Computed values

r²SCAN+rVV10 run on bare AlN(10-10) following fluorine adsorption, 19.4 × 10¹⁴ cm⁻² F added, surface area of 0.93 nm² per cell (remark: a rebuilt layer, which a real surface needn't reach) finished: ⟨q_Bader⟩ before modification, lifted surface Al bonded to 4 added F = 2.43 e, mean q_Bader(Al) after modification, lifted surface Al bonded to 4 added F atoms = 2.61 e
r²SCAN+rVV10 run on HCl-treated amorphous HfO2 with 1.7 HCl/nm² adsorbed on a surface that started with 6.7 OH/nm², surface area of 1.20 nm² per cell (remark: one patch of a glass that a learned potential made) finished: pre-modification mean Bader charge of surface Hf that becomes bonded to 1 added Cl = 2.71 e, ⟨q_Bader⟩ after modification, surface Hf coordinated by 1 added Cl = 2.70 e, starting mean length of the surviving Hf–O back bonds at surface Hf to which 1 added Cl will be bonded = 2.144 Å, d_bb(Hf–O), mean over intact back bonds, after modification, surface Hf bonded to 1 added Cl = 2.159 Å
r²SCAN+rVV10 run on initially bare amorphous InGaZnO4, after replacing 0.9 O per nm² by 2 F each, 1.16 nm² cell (remark: one patch of a glass that a learned potential made) finished: pre-modification mean Bader charge of surface Ga that becomes bonded to 2 added F = 1.89 e, ⟨q_Bader⟩ after modification, surface Ga coordinated by 2 added F = 1.97 e, starting mean length of the surviving Ga–O back bonds at surface Ga to which 2 added F will be bonded = 1.895 Å, d_bb(Ga–O), mean over intact back bonds, after modification, surface Ga bonded to 2 added F = 1.867 Å
r²SCAN+rVV10 run on I/Cu(100) with 7.9 I atoms nm⁻² adsorbed on the originally clean surface, surface area of 1.01 nm² per cell (remark: a rebuilt layer, which a real surface needn't reach) finished: pre-modification mean Bader charge of surface Cu that becomes bonded to 1 added I = -0.01 e, ⟨q_Bader⟩ after modification, surface Cu coordinated by 1 added I = 0.11 e, average initial length of the Cu–Cu back bonds left unbroken by the modification, for surface Cu atoms that bond to 1 added I = 2.502 Å, average backbond length to Cu after the modification for surface Cu bound to 1 of the added I (intact backbonds only) = 2.521 Å
r²SCAN+rVV10 run on initially bare NiSi(010), in the setting Pnma, whose b is the shortest axis, after adsorbing 0.9 I per nm², 1.13 nm² cell (remark: the starting surface has a lower form) finished: pre-modification mean Bader charge of surface Si that becomes bonded to 1 added I = 0.27 e, ⟨q_Bader⟩ after modification, surface Si coordinated by 1 added I = 0.59 e, mean interatomic distance prior to modification along the retained back-bonds to Ni and Si neighbours, for surface Si later bound to 1 newly introduced I = 2.349 Å, post-modification mean length of intact back-bonds to Ni and Si at surface Si sites with 1 added I = 2.391 Å
r²SCAN+rVV10 run on wurtzite ZnO(0001) hydroxylated with 5.6 bridging OH per nm², after substitution of 5.5 OH per nm² by Br, surface area of 1.08 nm² per cell (remark: the polar slab has an unscreened field) finished: pre-modification mean Bader charge of surface Zn that becomes bonded to 1 added Br = 1.31 e, ⟨q_Bader⟩ after modification, surface Zn coordinated by 1 added Br = 1.23 e, starting mean length of the surviving Zn–O back bonds at surface Zn to which 1 added Br will be bonded = 1.981 Å, d_bb(Zn–O), mean over intact back bonds, after modification, surface Zn bonded to 1 added Br = 1.975 Å
r²SCAN+rVV10 run on initially bare Ge(100), with buckled dimers (p(2×2)), after adsorbing 4.7 Br per nm², 1.28 nm² cell finished: pre-modification mean Bader charge of surface Ge that becomes bonded to 1 added Br = 0.07 e, ⟨q_Bader⟩ after modification, surface Ge coordinated by 1 added Br = 0.41 e, average initial length of the Ge–Ge back bonds left unbroken by the modification, for surface Ge atoms that bond to 1 added Br = 2.500 Å, average backbond length to Ge after the modification for surface Ge bound to 1 of the added Br (intact backbonds only) = 2.481 Å
r²SCAN+rVV10 run on S/Ir(111) with 11.8 S atoms nm⁻² adsorbed on the originally clean surface, surface area of 0.76 nm² per cell (remark: a rebuilt layer, which a real surface needn't reach) finished: ⟨q_Bader⟩ before modification, lifted surface Ir bonded to 4 added S = -0.07 e, mean q_Bader(Ir) after modification, lifted surface Ir bonded to 4 added S atoms = 0.39 e, pre-modification mean bond distance of intact back bonds to Ir for lifted surface Ir coordinated by 4 added S = 2.711 Å, mean Ir–Ir back-bond length after modification (intact bonds, lifted surface Ir bound to 4 added S) = 2.887 Å
r²SCAN+rVV10 run on Br/Al(110) with 4.4 Br atoms nm⁻² adsorbed on the originally clean surface, surface area of 0.90 nm² per cell finished: pre-modification mean Bader charge of surface Al that becomes bonded to 1 added Br = -0.07 e, ⟨q_Bader⟩ after modification, surface Al coordinated by 1 added Br = 0.46 e, average initial length of the Al–Al back bonds left unbroken by the modification, for surface Al atoms that bond to 1 added Br = 2.789 Å, average backbond length to Al after the modification for surface Al bound to 1 of the added Br (intact backbonds only) = 2.805 Å
r²SCAN+rVV10 run on initially bare rutile SnO2(110), after adsorbing 7.0 HCl per nm², 1.29 nm² cell (remark: a rebuilt layer, which a real surface needn't reach; sensitive to the slab's thickness) finished: pre-modification mean Bader charge of surface Sn that becomes bonded to 1 added Cl = 2.54 e, ⟨q_Bader⟩ after modification, surface Sn coordinated by 1 added Cl = 2.54 e, starting mean length of the surviving Sn–O back bonds at surface Sn to which 1 added Cl will be bonded = 2.055 Å, d_bb(Sn–O), mean over intact back bonds, after modification, surface Sn bonded to 1 added Cl = 2.069 Å
r²SCAN+rVV10 run on reconstructed, initially clean β-Si3N4(0001) slab with 3 F substituted for each of 5.3 N atoms per nm², surface area of 1.50 nm² per cell (remark: a rebuilt layer, which a real surface needn't reach) finished: pre-modification mean Bader charge of surface Si that becomes bonded to 1 added F = 3.15 e, ⟨q_Bader⟩ after modification, surface Si coordinated by 1 added F = 3.26 e, starting mean length of the surviving Si–N back bonds at surface Si to which 1 added F will be bonded = 1.747 Å, d_bb(Si–N), mean over intact back bonds, after modification, surface Si bonded to 1 added F = 1.715 Å
r²SCAN+rVV10 run on fully dehydroxylated, siloxane-bridged α-quartz SiO2(0001) following uptake of 1.4 HBr/nm² on the clean surface, surface area of 1.44 nm² per cell (remark: a rebuilt layer, which a real surface needn't reach) finished: pre-modification mean Bader charge of surface O that becomes bonded to 1 added H = -1.68 e, ⟨q_Bader⟩ after modification, surface O coordinated by 1 added H = -1.49 e, starting mean length of the surviving O–Si back bonds at surface O to which 1 added H will be bonded = 1.623 Å, d_bb(O–Si), mean over intact back bonds, after modification, surface O bonded to 1 added H = 1.601 Å
r²SCAN+rVV10 run on a-Al2O3 with surface OH (rearranged structure) after OH → F exchange at 3.6 sites/nm², surface area of 1.11 nm² per cell (remark: a rebuilt layer, which a real surface needn't reach; one patch of a glass that a learned potential made) finished: pre-modification mean Bader charge of surface Al that becomes bonded to 2 added F = 2.58 e, ⟨q_Bader⟩ after modification, surface Al coordinated by 2 added F = 2.61 e, starting mean length of the surviving Al–O back bonds at surface Al to which 2 added F will be bonded = 1.777 Å, d_bb(Al–O), mean over intact back bonds, after modification, surface Al bonded to 2 added F = 1.805 Å
r²SCAN+rVV10 run on MoS2 nanosheet one layer thick, carrying 11.5 F adatoms per square nanometre, surface area of 1.40 nm² per cell (remark: a rebuilt layer, which a real surface needn't reach; its electronic state is in doubt) finished: pre-modification mean Bader charge of surface Mo that becomes bonded to 2 added F = 1.33 e, ⟨q_Bader⟩ after modification, surface Mo coordinated by 2 added F = 1.67 e, starting mean length of the surviving Mo–S back bonds at surface Mo to which 2 added F will be bonded = 2.403 Å, d_bb(Mo–S), mean over intact back bonds, after modification, surface Mo bonded to 2 added F = 2.362 Å
r²SCAN+rVV10 run on m-ZrO2(-111), initially bare, θ(HF) = 5.3 nm⁻², surface area of 1.33 nm² per cell (remark: a rebuilt layer, which a real surface needn't reach) finished: ⟨q_Bader⟩ before modification, lifted surface O bonded to 2 added H = -1.32 e, mean q_Bader(O) after modification, lifted surface O bonded to 2 added H atoms = -1.26 e, ⟨d(O–Zr)⟩ before modification (unbroken back bonds, lifted surface O bound to 2 added H) = 2.174 Å, average post-modification O–Zr bond distance over the unbroken backbonds of lifted surface O coordinated to 2 added H = 2.277 Å
r²SCAN+rVV10 run on bare NiAl(110) following sulfur adsorption, 17.3 × 10¹⁴ cm⁻² S added, surface area of 0.92 nm² per cell (remark: a rebuilt layer, which a real surface needn't reach; r2SCAN+rVV10's magnetism here may be an artefact) finished: pre-modification mean Bader charge of surface Ni that becomes bonded to 1 added S = -1.76 e, ⟨q_Bader⟩ after modification, surface Ni coordinated by 1 added S = -1.38 e, starting mean length of the surviving Ni–Al back bonds at surface Ni to which 1 added S will be bonded = 2.466 Å, d_bb(Ni–Al), mean over intact back bonds, after modification, surface Ni bonded to 1 added S = 2.464 Å
r²SCAN+rVV10 run on originally adsorbate-free diamond(100) with rows of non-buckled dimers in 2×1 order, with 19.8 F nm⁻² added by adsorption, surface area of 1.01 nm² per cell (remark: a rebuilt layer, which a real surface needn't reach; r2SCAN+rVV10's magnetism here may be an artefact; this coverage is unstable against its neighbours, or a lower structure was missed) finished: pre-modification mean Bader charge of surface C that becomes bonded to 1 added F = -0.04 e, ⟨q_Bader⟩ after modification, surface C coordinated by 1 added F = 0.66 e, average initial length of the C–C back bonds left unbroken by the modification, for surface C atoms that bond to 1 added F = 1.469 Å, average backbond length to C after the modification for surface C bound to 1 of the added F (intact backbonds only) = 1.568 Å
r²SCAN+rVV10 run on F-adsorbed cubic TaN(100) (θ = 20.8 F/nm², initially adsorbate-free surface), surface area of 0.77 nm² per cell (remark: a rebuilt layer, which a real surface needn't reach; r2SCAN+rVV10's magnetism here may be an artefact; the slab may be too thin; the starting surface has a lower form) finished: pre-modification mean Bader charge of surface Ta that becomes bonded to 1 added F = 1.94 e, ⟨q_Bader⟩ after modification, surface Ta coordinated by 1 added F = 2.19 e, starting mean length of the surviving Ta–N back bonds at surface Ta to which 1 added F will be bonded = 2.191 Å, d_bb(Ta–N), mean over intact back bonds, after modification, surface Ta bonded to 1 added F = 2.193 Å
r²SCAN+rVV10 run on HCl/In2O3(111) (bixbyite phase, coverage 6.8 nm⁻², clean starting surface), surface area of 1.78 nm² per cell (remark: a rebuilt layer, which a real surface needn't reach) finished: pre-modification mean Bader charge of surface In that becomes bonded to 1 added Cl = 1.90 e, ⟨q_Bader⟩ after modification, surface In coordinated by 1 added Cl = 1.94 e, starting mean length of the surviving In–O back bonds at surface In to which 1 added Cl will be bonded = 2.153 Å, d_bb(In–O), mean over intact back bonds, after modification, surface In bonded to 1 added Cl = 2.174 Å
r²SCAN+rVV10 run on restructured, fluorinated β-Ga2O3(010) surface bearing terminal and bridging fluorine, after uptake of 1.5 HF molecules per nm², surface area of 1.37 nm² per cell (remark: a rebuilt layer, which a real surface needn't reach) finished: pre-modification mean Bader charge of surface Ga that becomes bonded to 1 added F = 2.05 e, ⟨q_Bader⟩ after modification, surface Ga coordinated by 1 added F = 2.12 e, average length of intact back bonds to F and O before modification, for surface Ga that bonds to 1 added F = 1.927 Å, mean bond distance ⟨r⟩ after surface treatment for the surviving backbonds to F and O of a surface Ga atom with 1 newly attached F = 2.045 Å
r²SCAN+rVV10 run on (101) surface of anatase TiO2, initially clean, following adsorption of 1.7 HBr nm⁻², surface area of 1.16 nm² per cell finished: pre-modification mean Bader charge of surface O that becomes bonded to 1 added H = -1.04 e, ⟨q_Bader⟩ after modification, surface O coordinated by 1 added H = -1.24 e, starting mean length of the surviving O–Ti back bonds at surface O to which 1 added H will be bonded = 1.829 Å, d_bb(O–Ti), mean over intact back bonds, after modification, surface O bonded to 1 added H = 1.988 Å
r²SCAN+rVV10 run on Si0.5Ge0.5(100)-(2×1), with one Cl on each dimer atom, after replacing 6.5 Cl per nm² by F, 1.23 nm² cell (remark: a rebuilt layer, which a real surface needn't reach; one random arrangement of the alloy) finished: ⟨q_Bader⟩ before modification, lifted surface Si bonded to 3 added F = 1.05 e, mean q_Bader(Si) after modification, lifted surface Si bonded to 3 added F atoms = 2.60 e, ⟨d(Si–Ge)⟩ before modification (unbroken back bonds, lifted surface Si bound to 3 added F) = 2.461 Å, average post-modification Si–Ge bond distance over the unbroken backbonds of lifted surface Si coordinated to 3 added F = 2.345 Å
r²SCAN+rVV10 run on bare RuAl(110) following chlorine adsorption, 1.0 × 10¹⁴ cm⁻² Cl added, surface area of 1.00 nm² per cell (remark: r2SCAN+rVV10's magnetism here may be an artefact) finished: pre-modification mean Bader charge of surface Ru that becomes bonded to 1 added Cl = -1.83 e, ⟨q_Bader⟩ after modification, surface Ru coordinated by 1 added Cl = -1.56 e, starting mean length of the surviving Ru–Al back bonds at surface Ru to which 1 added Cl will be bonded = 2.577 Å, d_bb(Ru–Al), mean over intact back bonds, after modification, surface Ru bonded to 1 added Cl = 2.607 Å
r²SCAN+rVV10 run on GaN(10-10) (initially clean) + 4.1 HCl(ads) per nm², surface area of 0.99 nm² per cell finished: pre-modification mean Bader charge of surface N that becomes bonded to 1 added H = -1.59 e, ⟨q_Bader⟩ after modification, surface N coordinated by 1 added H = -1.51 e, starting mean length of the surviving N–Ga back bonds at surface N to which 1 added H will be bonded = 1.858 Å, d_bb(N–Ga), mean over intact back bonds, after modification, surface N bonded to 1 added H = 1.937 Å